Computed values

[G0W0@ωB97X-D3(BJ)//ωB97X-D3(BJ)] gaseous IrO2I2, name: diiododioxoiridium (remark: not checked against measurements): binding energy of the occupied level numbered 1 from the HOMO, degenerate sets counted once = 9.2 eV, binding energy of the occupied level numbered 2 from the HOMO, degenerate sets counted once = 9.6 eV, binding energy of the occupied level numbered 3 from the HOMO, degenerate sets counted once = 9.9 eV, binding energy of the occupied level numbered 4 from the HOMO, degenerate sets counted once = 10.2 eV, binding energy of the occupied level numbered 5 from the HOMO, degenerate sets counted once = 10.5 eV, binding energy of the occupied level numbered 6 from the HOMO, degenerate sets counted once = 10.8 eV
[RPBE//rev-vdW-DF2] CN on Ir(100) (remark: the same calculation in rev-vdW-DF2 missed its lab check): formation energy relative to CH4(g), NH3(g) and H2(g) = 2.25 eV
[r²SCAN+rVV10] freestanding (100)-oriented cubic fluorite CeO2 (Fm-3m) film 6 cation layers thick, with 1 × (O replaced by NH) on each face per 29 Å² cell (remark: not checked against measurements): cation interlayer distance d_1,2, counted from the surface and averaged over the two sides of the slab = 2.714 Å, cation interlayer distance d_2,3, counted from the surface and averaged over the two sides of the slab = 2.719 Å, cation interlayer distance d_3,4, counted from the surface and averaged over the two sides of the slab = 2.716 Å
[HSE06] single H substituting for one O in amorphous In–Mg oxide of composition In:Mg = 5:1, Fermi level at the conduction band minimum, against ½O2 and ½H2 (remark: a learned potential made the glass; not checked against measurements; only 6 of 12 sites gave a value; some of its traps are shallow in r2SCAN, and may ionise in a larger cell): site-to-site standard deviation of the formation energy in charge state -1 = 0.81 eV